DFT results

(001) Bi₄AuPd surface (P2₁/c, #14), slab thickness = 10.2 Å by HSE06 hybrid DFT → density of states within about 0.2 eV of the Fermi energy 0.375 states/eV per atom
(10-10) ZrYP₂ surface (R-3m, #166), slab thickness = 8.8 Å by DFT (PBEsol) → density of states within about 0.2 eV of the Fermi energy 0.475 states/eV per atom
(110) In₄Ir₅Fe surface (P4/mmm, #123), slab thickness = 8.5 Å by r2SCAN meta-GGA → density of states within about 0.2 eV of the Fermi energy 0.543 states/eV per atom, spin polarization P close to the Fermi level -9.27 %, maximum local spin moment 3.427 μ_B
Ni₂LiSi (Fm-3m, #225) by HSE06 hybrid DFT → density of states within about 0.2 eV of the Fermi energy 0.412 states/eV per atom, mean Fermi velocity ⟨vF⟩ 7.210 10⁵ m/s
(110) Au₂La₃Si₄ surface (C2/m, #12), slab thickness = 7.9 Å by HSE12 → density of states within about 0.2 eV of the Fermi energy 0.198 states/eV per atom
(100) BiNa₂Fr surface (Pmmn, #59), slab thickness = 8.2 Å by MS-B86bl → density of states within about 0.2 eV of the Fermi energy 0.455 states/eV per atom
(001) Ni₂B surface (Pnma, #62), slab thickness = 12.5 Å by DFT-LDA → density of states within about 0.2 eV of the Fermi energy 0.586 states/eV per atom
SnZrTe₄ (P2/m, #10), 2D sheet, 1 layer thick by r2SCAN+D3(BJ)-ATM (remark: doubtful) → density of states within about 0.2 eV of the Fermi energy 0.252 states/eV per atom
PtIrBaO₆ (P312, #149) by optB88-vdW → density of states within about 0.2 eV of the Fermi energy 0.562 states/eV per atom, spin polarization P close to the Fermi level -6.08 %, maximum local spin moment 0.991 μ_B
(100) NiCuLaGe₂ surface (P4/nmm, #129), slab thickness = 8.4 Å by r2SCAN+rVV10 → density of states within about 0.2 eV of the Fermi energy 0.581 states/eV per atom
(001) Ag₄Au₃ surface (C2/m, #12), slab thickness = 12.5 Å by r2SCAN+rVV10 (remark: doubtful) → density of states within about 0.2 eV of the Fermi energy 0.240 states/eV per atom
Cu₂BaSi (P6₃/mmc, #194) by r2SCAN+SOC → density of states within about 0.2 eV of the Fermi energy 0.364 states/eV per atom